Calculated properties

Within PET-MAD-S 1.6 (machine-learned potential), Cs2Au4CdS4 [Ibam, No. 72] is found to have a Voigt–Reuss–Hill shear modulus of 9.02 GPa, a Hill-averaged Young's modulus of 24.53 GPa, a ν_VRH of 0.360, a polycrystalline longitudinal elastic wave velocity vl of 2.430 km/s, a speed of sound (shear waves, polycrystal) of 1.137 km/s and a Debye temperature from elastic constants of 125.5 K.

hcp Ag [P63/mmc, No. 194] (+0.5% [0001] uniaxial strain) was studied in PBE, where its strain averaged over the two transverse directions equals -0.150 %.

Within PW91, SiGe [Pmma, No. 51] (-1.2% biaxial strain parallel to (100)) is found to have a minimum optical phonon frequency ω_min at the Γ point (imaginary modes negative) of 95.95 cm^-1.

Bi4S3Te3 [Cm, No. 8] (+2.4% biaxial strain parallel to (100), zero out-of-plane strain) was studied in PBE+D3(BJ), where its E_strain equals 10.15 meV per atom and its mean in-plane normal stress in the tension-positive convention equals 2.215 GPa.